Computed values

Q: What does r2SCAN+U give for SrNi(CO3)2 (R-3)?
A: The largest magnetic moment from the spin density integrated over an atomic sphere is 1.73 μB.

Q: What does r2SCAN meta-GGA give for Ca₂Os₂O₇ (C2)?
A: The largest magnetic moment from the spin density integrated over an atomic sphere is 1.22 μB and the energy of the lowest competing magnetic order relative to the lowest altermagnetic order is -18 meV per magnetic atom.

Task: estimate the r2SCAN meta-GGA result for iron trialuminide (Cmcm).
Answer: largest magnetic moment from the spin density integrated over an atomic sphere 0.95 μB

Task: estimate the r2SCAN+rVV10 result for MnIrSb₆ (C2/m).
Answer: largest magnetic moment from the spin density integrated over an atomic sphere 3.27 μB, avg. spin splitting (VBM − 1 eV to VBM) 0.086 eV, avg. spin splitting (CBM to CBM + 1 eV) 0.12 eV, maximal spin polarization P of the charge current 13 % and energy of the lowest competing magnetic order relative to the lowest altermagnetic order 59 meV per magnetic atom

Task: estimate the r2SCAN+U+rVV10 result for MnSn2(BO3)2 (C2/m).
Answer: largest magnetic moment from the spin density integrated over an atomic sphere 4.25 μB

Q: What does r2SCAN+U give for CrP₂O₆ (C2/c)?
A: The largest magnetic moment from the spin density integrated over an atomic sphere is 3.16 μB.

Task: estimate the r2SCAN meta-GGA result for GdRu₂P₂ (I4/mmm).
Answer: largest magnetic moment from the spin density integrated over an atomic sphere 7.07 μB

Task: estimate the r2SCAN+U result for KPuO₂(CO₃) (P6₃/mmc).
Answer: largest magnetic moment from the spin density integrated over an atomic sphere 2.43 μB